According to RPBE//rev-vdW-DF2, the surface reaction SiH2Cl2_ad → SiHCl2_ad + H_ad on Si-precovered, Si-terminated C54-TiSi2(111) (8.8 Si_ad nm⁻²) (1.36 nm² cell) (remark: not checked against measurements) has a ΔE_rxn (species adsorbed separately) of -0.47 eV. According to rev-vdW-DF2, the reaction Al(C2H5)3Cl* + Ti(CH3)Cl2* → Al(C2H5)2Cl* + Ti(C2H5)(CH3)Cl2* on Al-terminated γ-TiAl(110) (remark: this method puts whole depositions too far uphill) has a ΔE_rxn (species adsorbed separately) of -0.79 eV. At the optB88-vdW//rev-vdW-DF2 level, the reaction Co(acac)3* → Co(acac)2* + acac* on Si-terminated CoSi2(111) (acac: acetylacetonate) (remark: this method puts whole depositions too far uphill) shows a ΔE_rxn (species adsorbed separately) of -1.15 eV. At the RPBE//r²SCAN+rVV10 level, the reaction O-H* + Zr(NMe2)4 → O-Zr(NMe2)3* + HNMe2 (first ligand exchange) on (010)-oriented β-Ga2O3 with a hydroxylated surface, 5.8 terminal and 5.8 bridge-bonded OH per nm² (1.37 nm² cell) (remark: not checked against measurements; other bonds change too) shows a reaction energy from separated reactants to separated products of -0.09 eV, an E(adsorbed products) − E(separated reactants), before desorption of 0.10 eV and an E_des (product) of -0.19 eV. According to r²SCAN+rVV10//rev-vdW-DF2, the decomposition of adsorbed Ta(NH3)F2 to adsorbed Ta(NH2)F2 and adsorbed H on the nitrogen-terminated (10-11) face of ε-TaN (remark: this method puts whole depositions too far uphill) has a ΔE_rxn (species adsorbed separately) of -1.49 eV. According to r²SCAN+rVV10//rev-vdW-DF2, the reaction CHC* → CH* + C* on Al/Rh-terminated RhAl(110) (remark: not checked against measurements) has a ΔE_rxn (species adsorbed separately) of 1.55 eV. At the optB88-vdW//r²SCAN+rVV10 level, the reaction Mo(cht)(CO)3 → Mo(cht)(CO)2* + CO (Mo(cht)(CO)3 = tricarbonyl(cycloheptatriene)molybdenum) at a full inhibitor layer of ethanol (bound by EtOH + OH* → C2H5O* + H2O; 5.4 per nm²), less one molecule per cell, on amorphous Al2O3 surface bearing 7.2 OH groups per nm² (1.11 nm² cell) (remark: not checked against measurements; a spectator ligand has slipped on or left its metal; one patch of a glass that a learned potential made; the slab has a lower form) shows a reaction energy from the separated reactants to the adsorbed products of 1.42 eV. At the r²SCAN+rVV10//rev-vdW-DF2 level, hfac* + H2O* → Hhfac* + OH* on Rh(111) (Hhfac: hexafluoroacetylacetone (enol), hfac: hexafluoroacetylacetonate) (remark: not checked against measurements; the slab's lower magnetic state isn't used) shows a ΔE_rxn (species adsorbed separately) of -0.04 eV.